Simulation summary

Task: estimate the DFT (PBEsol) result for rhombohedral AlO3Y (space group #148) (under an applied pressure of 2 GPa).
Answer: change in volume -1.091 %

Task: estimate the DFT (r2SCAN) result for tetragonal BiNaS2 (space group #123) (under an applied pressure of 3 GPa).
Answer: change in volume -4.284 %

Task: estimate the DFT (PBE) result for rhombohedral AlInSe3 (space group #167) (under an applied pressure of 6 GPa).
Answer: change in volume -8.531 %

Q: What does DFT (PBEsol) give for trigonal CGe2Si2Ta (space group #156) (under an applied pressure of 6 GPa) (remark: doubtful: the cells may differ in a second way, such as a distortion that only some of them made, so their differences needn't come from the stated change)?
A: The change in volume is -4.692 %.